Crystal  Space group  System  Functional  Remark  Result  observed
rhombohedral ordered Mg0.5Cd0.5Te  R3m  neutral Te vacancy (next to 3 Cd and 1 Mg), supercell size: 28 atoms  PBEsol  -  avg. 1NN radial relaxation around the defect (+ outward, − inward) -0.399 Å; maximum displacement of a host atom from its unrelaxed position 0.764 Å  -
triclinic ordered Al0.5In0.5Se  P1  -  PET-OMat-S+D3(BJ) (machine-learned potential)  -  cell volume per atom 25 Å^3/atom  -
platinum  -  Co substitutional, site fraction 1/27  PBEsol  -  DOS within ~0.4 eV of E_F 1.503 states/eV per atom; degree of spin polarisation around E_F -9.27 %; net spin magnetization integrated over the cell 4.311 Bohr magnetons; max. atomic spin moment m_s 2.207 Bohr magnetons  -
Ag2S  P43212  -  PBEsol  -  formation energy 0.0 eV atom⁻¹  Ag2S (α, orthorhombic, P21/c): formation enthalpy = -32.6 kJ/mol (298 K)
Hg7Se2Te5  Cm  -  MACE-MPA-0+D3(BJ) (machine-learned potential)  -  G_Hill 12.10 GPa; polycrystalline Young's modulus (Hill) 32.90 GPa; Γ-point frequency of the computational cell's topmost phonon branch 150.4 cm-1; Poisson's ratio (Hill) 0.360; polycrystalline longitudinal sound velocity 2.673 km s⁻¹; polycrystalline transverse sound velocity 1.250 km s⁻¹  -
orthorhombic nickel monosilicide  Pmmn  (1 0 0) face, 8.9 Å thin film  PBEsol  -  work function φ 4.8 eV  NiSi (Pnma): work function = 4.82 eV
orthorhombic sodium selenate  Fddd  (0 1 0) face, 7.8 Å thin film  vdW-DF-cx  -  theoretical energy gap 3.4 eV  -
α-quartz germanium dioxide  P3_221  (0001) face, 7.6 Å thin film  AM05  -  surface energy per unit area 0.8 J/m²  -
monoclinic FeTeS  P2_1/c  -  MACE-MPA-0 (machine-learned potential)  -  bulk elastic modulus 93 GPa  -
Cd2ZnS2Se  P3m1  (11-20) surface, 8.3 Å film  AM05  -  theoretical energy gap 2.0 eV  -
orthorhombic RhCo2  Immm  -  PBEsol  without LO-TO splitting  top zone-centre optical mode 238 cm-1  -
c-boron nitride  -  (1 1 0) face, 5.1 Å thin film  PBE  -  valence band maximum below the vacuum level 6.5 eV  -
Cr2SOBr2  -  sheet  LDA  -  magnetic moment per atom 1.0 μ_B/atom  -
monoclinic ZrSSe  Cm  -  MACE-MPA-0 (machine-learned potential)  doubtful: it includes the strain energy of another functional's geometry  formation energy -1.4 eV atom⁻¹  -
fluorite calcium fluoride  -  neutral native F interstitial, 24-atom supercell, F-rich conditions  PBEsol  -  formation energy E_f 1.1 eV  -
CSi4  C2/m  neutral Si vacancy (site 2 of 4), 30-atom cell  GFN1-xTB (tight binding)  -  DOS within ~0.4 eV of E_F 0.118 states/eV per atom  -